DFT results

formula; symmetry; system; functional; remark; result
Ni2Si; Pnma; He migration by the interstitial mechanism, in the fastest direction, along [010], under 1 bar of He, as if the solution stayed dilute and no compound formed; PBEsol + harmonic transition-state theory on rescaled r2SCAN geometries and vibrations; "not checked against measurements; an unconverged hop may be higher"; "log10 permeability in atoms/(m·s) at 100 °C -52.5; log10 permeability in atoms/(m·s) at 400 °C -21.9; log10 permeability in atoms/(m·s) at 800 °C -7.6"
monoclinic HfO2; P21/c; Ti on Hf's site next to a vacancy of O, on the O site with 3 Hf neighbours at a mean 2.08 Å, net spin 0 μB at charge +2 and 1 μB at charge +1; DD-r2SCAN; -; "double donor level (+/2+) above E_v 3.40 eV; double donor level (+/2+) below E_c 3.18 eV"
protolytic elimination of HCl from Ta(CH3)3(NH2)Cl + NH3 to form Ta(CH3)3(NH2)2 in the gas phase; -; -; ωB97X-D3(BJ); -; "ΔS of reaction at 1 bar and 298 K -21.5 J/(mol K); change in zero-point energy on reaction -9.2 kJ mol⁻¹"
a 2-atom Pd cluster on W(110), with half a layer of O in threefold hollows (2×1); -; lowest form found, unreacted with the surface; RPBE; the same calculation in r2SCAN+rVV10 missed its lab check; "E_b/n relative to isolated adatoms (positive = attractive) 0.04 eV; dissociation energy for loss of one atom as an isolated adatom 0.08 eV; E_b/n relative to isolated gas-phase atoms (positive = bound) 3.11 eV"
wurtzite AlN alloyed with Mg and Hf at 8.33% and 8.33% of the cation sites, respectively; -; (0001) film, biaxial strain ε = -3%, one Al40Mg4Hf4N48 quasirandom cell, lowest-lying unconstrained +P to −P path found, 48 f.u.; r2SCAN+rVV10; not checked against measurements; switching barrier E_b 93.7 meV per formula unit
amorphous mixed oxide of indium, gallium and zinc in the atomic proportions 1:4:1; -; "O atom (bonded to 1 In, 2 Ga and 1 Zn; 3.78 Å from the defect) at interstitial H (charge +1; as a hydroxyl; nearest metals Ga at 2.3 Å, Ga at 2.4 Å, Zn at 2.5 Å, Zn at 2.6 Å and Ga at 3.1 Å)"; LAK on r2SCAN geometries; "such values missed their lab check; a learned potential made the glass"; oxygen-17 quadrupolar coupling C_Q -4.27 MHz
β-Si3N4(0001) (NH2: 6.0/nm², NH: 6.0/nm²); -; "reaction N-Ta(NMe2)4* + N2H4 → N-Ta(NMe2)3(NHNH2)* + HNMe2 (co-reactant's ligand exchange; following N-H* + Ta(NMe2)5 → N-Ta(NMe2)4* + HNMe2; the grafted Ta is bonded to one NH of the surface), cell area 1.50 nm²"; HSE06-D3(BJ)//r2SCAN+rVV10 with a ωB97M-V cluster correction; "r2SCAN+rVV10 missed its lab check on barriers; a higher saddle may lie on the way"; "E_a (from the adsorbed state) 1.39 eV; ΔE_TS (vs. separated reactants) 0.87 eV; reverse barrier height measured from the adsorbed product state 0.58 eV; overall ΔE‡ including the desorption step (greatest rise from any state to any that follows it) 1.39 eV"
Ge(100)-(2×1):H,OH (one of each per dimer, OH at the same end of every dimer in a row); -; "band of the rock of CH3 bonded to N (mixed with the antisymmetric N-C stretch of CH3 bonded to N; the 3rd highest in wavenumber of 3 such; 6 modes per cell) at the reacting site after the step O-H* + Hf(NMe2)4 → O-Hf(NMe2)3* + HNMe2, 1.3 nm² surface cell"; r2SCAN+rVV10; the product may have lower forms; "intensity-weighted mean harmonic frequency 1081 1/cm; harmonic frequency of the deuterated isotopologue (D replacing H) 836 1/cm"